First-principles data

MnZnO2 (P3m1) by DFT (r2SCAN) => energy of formation -1.8 eV/atom
Zr2MnB6 (Pbam) by DFT (r2SCAN) => energy of formation -0.8 eV/atom
VTiN2 (P63/mmc) by PBEsol+DMFT at 600 K => magnetic ions' share of the states at the poorer edge of the gap by DMFT, taken as 0 if there is no gap or a wide band sets it 0.00 %
In3Te4Br (C2), light: sun, lifetime: 1, gap: HSE06, bands: semilocal by a photovoltaic cell's simulation (drift-diffusion, with HSE06's gap and AMSET on r2SCAN's bands) => cell efficiency in sunlight 18.2 %, open-circuit voltage in sunlight 0.78 V, short-circuit current per watt in sunlight 299 mA/W, fill factor in sunlight 78 %
Mo3Zr3B2CN3 (Amm2) by DFT (r2SCAN) => energy of formation -1.1 eV/atom
PdNiGe (Pnma) by DFT (r2SCAN) => bulk modulus 178 GPa
Al2BiO5 (P21/m) by r2SCAN+rVV10 => energy of formation -2.5 eV/atom
Co3Mn(20-21) (P63/mmc) by DFT (r2SCAN) => surface energy 1.0 J/m2